Simulation summary

[r²SCAN+rVV10] SrAg2TeSe (P3m1): shear modulus = 11.4 GPa, Young's modulus = 31.7 GPa, Poisson ratio = 0.40, density = 6.37 g/cm³, hydrostatic bulk modulus = 50.5 GPa, universal anisotropy index = 2.7
[DFT-r2SCAN] ordered TiMnFeGa0.5Al0.5 (P-4m2): shear modulus = 64.0 GPa, Young's modulus = 160 GPa, Poisson ratio = 0.25, density = 6.27 g/cm³, hydrostatic bulk modulus = 109 GPa, universal anisotropy index = 1.4
[DFT-r2SCAN] intermetallic Pt5GaSn (P4/mmm): shear modulus = 68.6 GPa, Young's modulus = 184 GPa, Poisson ratio = 0.34, density = 16.4 g/cm³, hydrostatic bulk modulus = 197 GPa, universal anisotropy index = 0.62
[DFT-r2SCAN] intermetallic HfPt5Zn2 (I4/mmm): shear modulus = 85.8 GPa, Young's modulus = 228 GPa, Poisson ratio = 0.33, density = 17.6 g/cm³, hydrostatic bulk modulus = 219 GPa, universal anisotropy index = 0.64
[DFT-r2SCAN] Al3O3(PO4) (R3m): shear modulus = 95.8 GPa, Young's modulus = 246 GPa, Poisson ratio = 0.28, density = 3.34 g/cm³, hydrostatic bulk modulus = 188 GPa, universal anisotropy index = 0.07
[DFT-r2SCAN] intermetallic Ta2Pd9Ga (P4/mmm): shear modulus = 79.1 GPa, Young's modulus = 210 GPa, Poisson ratio = 0.33, density = 12.8 g/cm³, hydrostatic bulk modulus = 203 GPa, universal anisotropy index = 0.34
[r²SCAN+rVV10] barium ruthenium copper nitride (Ba2RuCuN) (P4/mmm): shear modulus = 30.2 GPa, Young's modulus = 78.4 GPa, Poisson ratio = 0.30, density = 6.20 g/cm³, hydrostatic bulk modulus = 58.1 GPa, universal anisotropy index = 4.1
[r²SCAN+rVV10] RbCrP2Se3S4 (C2): shear modulus = 12.2 GPa, Young's modulus = 31.0 GPa, Poisson ratio = 0.27, density = 3.32 g/cm³, hydrostatic bulk modulus = 20.8 GPa, universal anisotropy index = 3.2
[r²SCAN+U] BaCo2Si2O7 (C2/c): shear modulus = 37.4 GPa, Young's modulus = 94.3 GPa, Poisson ratio = 0.26, density = 4.41 g/cm³, hydrostatic bulk modulus = 63.0 GPa, universal anisotropy index = 0.45
[DFT-r2SCAN] CsAlH5As3O12 (Cc): shear modulus = 23.9 GPa, Young's modulus = 60.0 GPa, Poisson ratio = 0.26, density = 3.73 g/cm³, hydrostatic bulk modulus = 39.0 GPa, universal anisotropy index = 0.66 [measured: CsAlH5As3O12 (monoclinic): density = 3.756 g/cm³ (calculated from X-ray cell)]
[DFT-r2SCAN] LaYCu2GeSi (P3m1): shear modulus = 57.3 GPa, Young's modulus = 142 GPa, Poisson ratio = 0.24, density = 6.23 g/cm³, hydrostatic bulk modulus = 89.7 GPa, universal anisotropy index = 0.43
[DFT-r2SCAN] C15 LaNi2: shear modulus = 30.2 GPa, Young's modulus = 83.1 GPa, Poisson ratio = 0.37, density = 8.71 g/cm³, hydrostatic bulk modulus = 110 GPa, universal anisotropy index = 0.08
[DFT-r2SCAN] intermetallic MgCu5 (P-62m): shear modulus = 42.5 GPa, Young's modulus = 113 GPa, Poisson ratio = 0.34, density = 7.59 g/cm³, hydrostatic bulk modulus = 113 GPa, universal anisotropy index = 0.31
[DFT-r2SCAN] intermetallic TiW3 (Immm): shear modulus = 94.5 GPa, Young's modulus = 252 GPa, Poisson ratio = 0.34, density = 15.7 g/cm³, hydrostatic bulk modulus = 256 GPa, universal anisotropy index = 0.08
[r²SCAN+rVV10] strontium platinum antimonide (Sr2Pt2Sb) (Immm): shear modulus = 37.8 GPa, Young's modulus = 98.3 GPa, Poisson ratio = 0.30, density = 9.33 g/cm³, hydrostatic bulk modulus = 80.8 GPa, universal anisotropy index = 0.51
[DFT-r2SCAN] Np(P2S6)2 (I41/a): shear modulus = 6.4 GPa, Young's modulus = 17.4 GPa, Poisson ratio = 0.37, density = 2.90 g/cm³, hydrostatic bulk modulus = 18.9 GPa, universal anisotropy index = 8.0